Calculated properties

a-InGaZnO4 at a low density of 5.53 g/cm³, In atom (bonded to 6 O; 3.09 Å from the defect) at interstitial H (charge -1; as H on metal; nearest metals In at 2.0 Å, In at 2.0 Å, Zn at 2.4 Å, Zn at 2.9 Å and In at 3.1 Å) by r2SCAN (remark: not checked against measurements; a learned potential made the glass; usually not the lowest form at this charge; without the cell's charged background, about 0.2 eV higher per unit of positive charge; with the core hole its sign may differ) => In 1s BE shift (initial state only) vs. mean In BE of the defect-free film -0.13 eV, initial-state chemical shift of the In 1s XPS binding energy from the same atom's defect-free value 0.01 eV
amorphous In2O3, In atom (bonded to 4 O; to 5 O without the defect; 2.64 Å from the defect) at an O vacancy (charge +2; the missing O was bonded to 3 In; nearest metals In at 2.2 Å, In at 2.6 Å, In at 2.7 Å, In at 3.4 Å and In at 3.7 Å) by r2SCAN (remark: not checked against measurements; a learned potential made the glass; includes a lasting rearrangement of the glass; without the cell's charged background, about 0.2 eV higher per unit of positive charge; with the core hole its sign may differ) => In 1s BE shift (initial state only) vs. mean In BE of the defect-free film 0.38 eV, initial-state chemical shift of the In 1s XPS binding energy from the same atom's defect-free value 0.31 eV